HSE06 on r2SCAN geometries run on ZnS in F4̄3m, Zn-site Li at the 30° S-core Shockley partial, Burgers vector 1/6⟨112⟩, line along ⟨110⟩, glide plane (111), core structure: glide set, unreconstructed, one defect per 15.2 Å of line (remark: not checked against measurements; includes the potential of a charged line, which depends on the cell) finished: (+1/-1) transition level above the bulk valence band maximum for the defect at the dislocation core = 1.87 eV